First-principles data

Sn3Si4Ge7 in #160 (R3m-ordered, unlike-pair fraction 29%) was studied in r2SCAN+rVV10, where its mean density of states in a window of roughly ±0.4 eV centred on EF equals 0.059 states/eV per atom. CsCrF3 in #12 was studied in PBE, where its net magnetization equals 0.80 Bohr magnetons per atom. Within PBEsol, brizziite (sodium antimonate) (-0.5% (0001) biaxial strain) (remark: without LO-TO splitting) is found to have a highest Γ-point phonon frequency of 648 cm⁻¹. Li3SbTe4 in P-43m was studied in PBE, where its enthalpy of formation equals -0.49 eV atom⁻¹.